Computed values

Compound, Space group, System, Method, Frequency of the lowest Γ-point optical mode (negative values denote imaginary frequencies) [cm^-1]
Hf3In2Ga3, P-6m2, -, PET-OMat-S (machine-learned potential), 57.75
TaWAl6, P4/mmm, -, DFT (r2SCAN), 108.4
WMoS4, -, "sheet, +3% uniaxial strain in its plane, at right angles to a shortest lattice vector", DFT-PBEsol, 138.0
RuNiAl2, P4/mmm, +3% biaxial strain in the (001) plane, DFT-PBEsol, 149.1